Calculated properties

Calculations on an O atom (bonded to 4 Zn; 3.24 Å from the defect) at an O vacancy (charge 0; the missing O was bonded to 4 Zn; nearest metals Zn at 1.6 Å, Zn at 1.7 Å, Zn at 1.7 Å, Zn at 2.0 Å and Zn at 3.1 Å) in non-crystalline Ga-Zn oxide of metal composition Ga:Zn = 1:5 with LAK on r2SCAN geometries (remark: such values missed their lab check; a learned potential made the glass) yield an electric quadrupole coupling constant C_Q of the O-17 nucleus of 2.12 MHz.
Calculations on the reaction PH2C(CH3)3(g) → PHC(CH3)3* + H* (dissociative adsorption; PHC(CH3)3 goes to the Ga atom and H to the As atom) at the two atoms of one dimer (bare Ga and bare As) on adsorbate-free GaAs(001) with the c(4×4)α structure (for the centre dimer of a block in a cell of 1.28 nm²) with r2SCAN+rVV10 yield a ZPE(TS) − ZPE(adsorbed state) of -0.12 eV, a zero-point correction to ETS, with the separated reactants as the zero of energy of -0.09 eV, a ZPE shift of the initial-state adsorption energy (before reaction) of 0.03 eV and a zero-point energy correction to the reaction energy from the separated reactants to the product of -0.02 eV.
Calculations on a bilayer of GaSe-type GaInS2 (S-Ga-In-S from the bottom) with its upper layer shifted 5/12 of the cell's long diagonal from AbbA AbbA stacking (sites lettered from the bottom, anions in capitals, AbbA BccB is at 1/3) with r2SCAN+rVV10 (remark: not checked against measurements) yield a stacking energy relative to AbbA BccB of 9.34 meV per unit cell, a van der Waals gap (distance between facing atomic planes) of 3.158 Å and a potential step (top vacuum minus bottom vacuum) of -782.6 mV.
Calculations on the band of the O-H stretch of weakly hydrogen-bonded OH bonded to Si (the higher in wavenumber of 2 such; 2 modes per cell) at the reacting site before the step Mo(CO)6 → Mo(CO)5* + CO on Q³ α-cristobalite SiO₂(101) surface (4.9 SiOH nm⁻²) (in-plane cell area of 1.6 nm²) with r2SCAN+rVV10 (remark: such values missed their lab check in r2SCAN+rVV10; rough for a hydrogen-bonded group) yield an anharmonic wavenumber estimated from a Morse potential of 3582 1/cm.
Calculations on F at the Σ11 (332)[1-10] symmetric tilt grain boundary in fcc Cu (substituting for Cu, 3.34 solute atoms per nm²) with r2SCAN + Landauer transport (remark: this method missed its lab check on pure metals' clean boundaries; the solute changed the boundary's structure; may not be converged) yield a solute-induced increase in specific grain boundary resistance of 0.318 fΩ m², a resistance-area product of 0.501 fΩ m², a mean electron reflection probability of 36.0 % and an areal Landauer conductance of 0.7188 ×10¹⁵ S/m².
Calculations on an O atom (bonded to 2 In, 1 Ga and 1 Zn; 3.80 Å from the defect) at an O vacancy with one H 4.3 Å away (charge +1; as H on metal; the missing O was bonded to 2 In and 1 Ga; the metals nearest to the vacant site are Ga at 1.9 Å, In at 2.4 Å, In at 2.9 Å, Zn at 3.3 Å and Zn at 4.0 Å) in low-density amorphous InGaZnO₄ (4.75 g/cm³) with DFT-r2SCAN (remark: not checked against measurements; a learned potential made the glass; without the cell's charged background, about 0.2 eV higher per unit of positive charge; with the core hole its sign may differ) yield an initial-state contribution to the O 1s binding energy shift from the average over O atoms in the defect-free film of 0.86 eV and an O 1s BE shift (initial state only, same atom, defective minus pristine) of 0.14 eV.
With DFT-r2SCAN, we obtain for P bound to the Si vacancy in WSi₂ (tungsten disilicide) (space group I4/mmm, #139) (P adjacent to 5 W and 9 Si) (remark: rough, from a coarse k-mesh) a relaxation volume of -0.5 Å3.
Calculations on Si(100)-(2×1) with one F on each dimer atom and adsorbed CO₂ (coverage 0.85 per nm², reacted: 1 of its O on 1 Si, its C on 1 Si, inserted into a surface bond, and in the surface 1 Si-Si bond opened) with ωB97M-V//r2SCAN+rVV10 (remark: not checked against measurements; other products may be lower) yield an adsorption energy with surface reaction, referenced to the gas-phase molecule (exothermic negative) of -0.70 eV.
With PBEsol ΔSCF on HSE06 geometries, we obtain for a Zr atom (bonded to 6 O at 1.94 to 2.64 Å; 2.1 Å from the defect's centre; 4.6 Å into the amorphous ZrO2 from the interface) at an O vacancy (charge +1; spin moment 1 μB; 5.7 Å into the amorphous ZrO2 from the interface) in a stack of a-ZrO₂ on a-Al₂O₃ (remark: atoms' shifts narrowly missed their lab check; one small model of the interface) a Zr 3d ΔBE, initial-state part (with defect minus without, same atom) of 0.05 eV.
With optB88-vdW on rev-vdW-DF2 geometries, we obtain for an ordered monolayer of the phosphonic acid C18H39O3P (R-PO(OH)2 → RPO3* + H2, R = octadecyl) on unmodified iridium (111) (remark: not checked against measurements; a thicker slab probably binds a little more strongly; a small difference, which magnifies errors) a differential reaction energy per molecule from 3.93 to 4.49 molecules/nm² (negative = favorable) of -3.5 eV and a differential reaction energy per molecule from 4.49 to 5.24 molecules/nm² (negative = favorable) of -2.2 eV.
Calculations on a surface Hf atom (bonded to 6 O, and to Br of the adsorbate; 1.8 Å below the adsorbate-free surface's top heavy atom) beside the adsorbed product of the step O-HfBr3* + H2O → O-HfBr2(OH)* + HBr (earlier: HfBr4 binds at O-H and loses Br as HBr) on hydroxylated monoclinic HfO2(-111), with 2.3 terminal OH and 2.3 bridging OH per nm² (coverage 0.76 per nm²) with PBEsol ΔSCF on r2SCAN+rVV10 geometries (remark: its lab check passed, but had no case like this; its calibration, in a metal, may not carry over; the product may have lower forms; less sure for a transition metal in a compound) yield a BE(Hf 4f7/2) relative to E_vac of the surface prior to adsorption (single-line experimental calibration) of 21.08 eV.
Calculations on the first saddle point for oxidation of the In-N bond of In(OH)₂(H₂O)-NH₂, a cluster model of InN, by H₂O₂ in water (3 further explicit waters, etchant at 1 mol/L, multistep oxidation; at this point: In-O forms and H transfer) with ωB97M-V/SMD//B3LYP-D4 yield a WBI(In–N_leaving) of 0.36, a net atomic charge of the indium centre from intrinsic atomic orbitals of 1.58 e, an IAO charge on the leaving N of -0.80 e and a Wiberg bond order of the In–O bond being formed of 0.21.
Calculations on a defect pair of an O vacancy and a Zr atom occupying a La lattice site in A-lanthanum(III) oxide (charge -2, spin 3/2, on the O site with 4 La at a mean 2.39 Å, about C3v symmetry, nucleus: O with 5 La at 2.44 to 2.80 Å, 5.24 Å from the atom with the most spin, mean of 3 alike) with DD-PBE0 on HSE06 geometries yield a ¹⁷O isotropic hyperfine coupling constant of 0.95 MHz, a uniaxial hyperfine constant b of the oxygen-17 nucleus (A∥ = a + 2b) of 0.15 MHz, a ¹⁷O CQ of 0.88 MHz and a Voronoi atomic spin population ρ of -0.004 electrons.
Calculations on F on O's site in amorphous In-Zn oxide (In:Zn = 1:3) (at an O site originally bonded to Zn at 1.95 Å, Zn at 2.00 Å, Zn at 2.03 Å, In at 2.05 Å) with HSE06 (relaxed in HSE06) (remark: a learned potential made the glass; not checked against measurements; one site in one model; includes a lasting rearrangement of the glass) yield a Fermi level, counted upwards from the conduction band minimum, at which the ion takes two electrons and parts into a neutral O vacancy and a distant ion (charge +1) of 0.55 eV.
Calculations on the band of the skeletal bend at B bonded to two F and Mo (the higher in wavenumber of 2 such; one mode per cell) at the reacting site before the step F* + BF2* → BF3 (earlier: BF3 dissociates at its bond to F) on Mo(110) (clean) (in-plane cell area of 1.1 nm²) with r2SCAN+rVV10 (remark: such values missed their lab check in r2SCAN+rVV10) yield a harmonic frequency ω of 547 1/cm.
Calculations on the reaction HF* → F* + H* on Si-terminated MnP-type RhSi(011) (axes b < a < c) precovered with 10.1 F per nm² (in-plane cell area 1.58 nm²) with harmonic transition-state theory on optB88-vdW//rev-vdW-DF2 (remark: the same calculation in rev-vdW-DF2 missed its lab check on clean surfaces' barriers; the layer has a lower arrangement that the search missed; the surface itself rearranges; counts from the reactant's rearranged layer; the top may be too high, as its layer is in a higher form than the reactant's; may include a further rebuilding of the surface; any barrier to entering the layer is left out) yield a log10 of the unblocked reaction probability per gas-surface encounter at 300 °C (no blocking by the layer) of -2.5.